Computed values

tetragonal BaSrIn₂Al₂Te₈ (space group P422) by r2SCAN+rVV10 (remark: doubtful: it includes the strain energy of another functional's geometry) => ΔH_mix relative to BaInAlTe₄ (P4/nbm) and SrInAlTe₄ (P4/nbm) 0.684 meV atom⁻¹